DFT results

vacuum-separated HfO2 (001) slab containing 12 cation layers and constructed from the monoclinic structure (space group P21/c), bare surfaces | PBEsol on r2SCAN+rVV10 geometries (remark: not checked against measurements) | surface energy (mean of both faces): 1.7 J/m2 | energy relative to the bulk monoclinic (P21/c) phase: 233.4 meV per cation | magnitude of the difference between its faces' vacuum levels: 0.00 eV
a free-standing (111) film of 5 cation layers cut from polar orthorhombic (Pca21) ZrO2, polar axis c, with 1 × (F⁻ added on the positive face and O replaced by F on the negative face) per 46 Å² cell | one-shot HSE06 on r2SCAN+rVV10 orbitals and geometries (remark: not checked against measurements) | surface energy (mean of both faces, relative to the crystal and free HF and H2O at 0 K): 0.7 J/m2 | energy relative to the bulk monoclinic (P21/c) phase and free HF and H2O at 0 K: 269.9 meV per cation | energy of the crystal that it was cut from relative to the bulk monoclinic (P21/c) phase: 62.4 meV per cation | energy change from the bare film (per pair of charges put on the faces, taking up HF and giving off H2O, negative if favorable): -2.962 eV | change in ionisation energy from the bare film (from the bulk band edge, mean of both faces): -0.08 eV
isolated slab with 6 metal-atom layers built from bulk ferroelectric Pca21 Hf0.5Zr0.5O2 in the (001) orientation, polar axis c, Hf and Zr in alternate planes, with 1 × (O replaced by N on the positive face and O replaced by F on the negative face) per 26 Å² cell | HSE06 on r2SCAN+rVV10 geometries (remark: not checked against measurements) | surface energy (mean of both faces, relative to the crystal and free HF and NH3 and H2O at 0 K): 2.1 J/m2 | energy relative to the bulk monoclinic (P21/c) phase and free HF and NH3 and H2O at 0 K: 650.3 meV per cation | energy of the crystal that it was cut from relative to the bulk monoclinic (P21/c) phase: 67.1 meV per cation | vacuum level at the polarization's positive face minus that at its negative face: 0.56 eV